First-principles data

At the PBE0 level, CdZnS2 (P-4m2) (at 1.5 GPa) shows a calculated band gap of 3.19 eV.
According to HSE, Ba2AgO2F (R-3m) has a calculated band gap of 4.10 eV.
According to HSE12s, WMoRu (P4/nmm) has a calculated band gap of 0.00 eV.
According to r2SCANh, Cu2Ga2TeSe3 (C2) has a calculated band gap of 1.18 eV.
At the LAK level, Al2MoVN4 (P3m1) shows a calculated band gap of 0.00 eV.
Experiment gives CdSe0.4Te0.6 (alloy) a band gap of 1.32 eV (minimum of gap versus composition). At the r2SCAN+D4 level, Cd5Se2Te3 (I-4m2) shows a calculated band gap of 0.95 eV.
According to LDA, MgAg2Al2 (C2/m) ((001) in-plane biaxial strain of +1.2%) has a calculated band gap of 0.00 eV.
According to HSEsol, CuAl4InO8 (R3m) has a calculated band gap of 2.22 eV.